Calculated properties

silicon (100)-(2×1) surface with one OH group and one hydrogen atom per dimer and the groups lined up on one side of the row, band of the antisymmetric Mo-O stretch of O bonded to Mo (one mode per cell) at the reacting site after the step O-H* + MoO2Cl2 → O-MoO2Cl* + HCl, computational cell 1.2 nm² in area by GGA-PBEsol (remark: the product may have lower forms) => harmonic frequency 961 cm^-1
(101) surface of α-cristobalite SiO2 with 4.9 Q³ silanols/nm², gain peak (mostly the bend of OH bonded to Si) in the infrared difference spectrum (after less before, reacting groups only, field normal to the surface, 20 cm-1 line width) of the step O-H* + SiMe2(NMe2)2 → O-SiMe2(NMe2)* + HNMe2, computational cell 1.6 nm² in area by r²SCAN+rVV10 (remark: such values missed their lab check in r2SCAN+rVV10; the product may have lower forms) => harmonic frequency 1279 cm^-1